Simulation summary

formula; symmetry; case; method; remark; atomic volume [Å^3/atom]
orthorhombic Hf3NbO8; Cmmm; uniaxially strained by +2% along [001]; r2SCAN; -; 11
trigonal HfPt2S3Se3; P3m1; -; rVV10; -; 22
monoclinic HgPbMn2Te4; C2/m; -; PET-OMat-S (machine-learned potential); -; 28
rhombohedral Ba2Rh2Zn; R-3m; -; PET-MAD-S 1.6 (machine-learned potential); -; 34
hexagonal LiICl2; P6_3/mmc; -; PBEsol; -; 26
SiSeS; Pccm; -; rev-vdW-DF2; doubtful: it relaxed to a cell whose proportions differ from the given one's by over 8%; 26
Ta4Ir5P5; I-4; at 2 GPa; MACE-MPA-0 (machine-learned potential); -; 18
orthorhombic ordered HgS0.25Se0.5Te0.25; Pmm2; 2 GPa; PBEsol; -; 28
rhombohedral VMn2GaO6; R3; +0.8% equibiaxial strain in (0001); MACE-MPA-0 (machine-learned potential); -; 11
triclinic MgSb4O8; P-1; -; PBEsol; -; 14
orthorhombic ZnIn2SnP4; Amm2; -; HSE06; -; 24
orthorhombic ZrTa3Si2; Fmm2; -; PBEsol; -; 16